First-principles data

Calculations on CoNiB2 (Pmn21) with MACE-MPA-0 (machine-learned potential) yield a formation energy of -0.3 eV per atom.

Calculations on TlBGaAl2As5 (R3m) with PBEsol yield a formation energy of 0.0 eV per atom.

Calculations on ordered Ge0.5Sn0.5O2 (P-6m2) with LAK (remark: doubtful: it includes the strain energy of another functional's geometry) yield a formation energy of -1.6 eV per atom.

With PBEsol, we obtain for SnSrF4 (R-3m) a formation energy of -3.1 eV per atom.

With PBE, we obtain for Zr2HfCN2 (I4mm) a formation energy of -1.5 eV per atom.

With LDA, we obtain for SiGe (Pmma) (remark: doubtful: it includes the strain energy of another functional's geometry) a formation energy of 0.0 eV per atom.

With PBEsol, we obtain for Bi2Pt (P-3m1) (remark: doubtful: it includes the strain energy of another functional's geometry) a formation energy of -0.2 eV per atom.

Calculations on WNb3Si2 (C2) with PET-MAD-S 1.6 (machine-learned potential) yield a formation energy of -0.5 eV per atom.

Measurements on NaBr (Fm-3m) find a formation enthalpy of -361.02 kJ/mol (298.15 K). Calculations on NaBr (P63/mmc) (wurtzite-type initial configuration) with PBE yield a formation energy of -1.6 eV per atom.

With PET-OMat-S (machine-learned potential), we obtain for TaAlAs (C2) a formation energy of -0.2 eV per atom.

With PBEsol, we obtain for Pb2AgCsI6 (P4/mmm) a formation energy of -0.6 eV per atom.

Calculations on Li2GeMn3O8 (Cmc21) with PBE+U yield a formation energy of -2.1 eV per atom.

Calculations on ordered Mg0.25Cd0.25Zn0.5Te (P-4m2) with PBE yield a formation energy of -0.6 eV per atom.

With PW91, we obtain for ordered In2S1.5Se1.5 (P2/m) (remark: doubtful: it includes the strain energy of another functional's geometry) a formation energy of -0.5 eV per atom.

Calculations on Mg2PbSeTe2 (Imm2) with MACE-MPA-0 (machine-learned potential) yield a formation energy of -0.7 eV per atom.

Calculations on GaCuO2 (P3m1) with r2SCAN+D4 yield a formation energy of -1.2 eV per atom.

Calculations on Cd2PCl (P3m1) with PBEsol yield a formation energy of -0.3 eV per atom.

Calculations on Co2ReCrP2 (Pmn21) with LDA (remark: doubtful: it includes the strain energy of another functional's geometry) yield a formation energy of -0.5 eV per atom.

Calculations on a nanosheet of CuC2N2Se2 with LDA yield a formation energy of 0.4 eV per atom.

With WC, we obtain for Sc2SrSi2 (P4mm) (remark: doubtful: it includes the strain energy of another functional's geometry) a formation energy of -0.3 eV per atom.

With PBE+D3, we obtain for CuPt-ordered GaP0.5As0.5 (R3m) (remark: doubtful: it includes the strain energy of another functional's geometry) a formation energy of -0.4 eV per atom.

Calculations on ordered Ba0.5Sr0.5Cd5 (P6/mmm) with PET-OMAD-S (machine-learned potential) yield a formation energy of -0.3 eV per atom.

With PBE, we obtain for Ga2Fe9Ge (I4/mmm) a formation energy of -0.1 eV per atom.

Calculations on HfOHCl (Pmm2) with BLYP yield a formation energy of -1.2 eV per atom.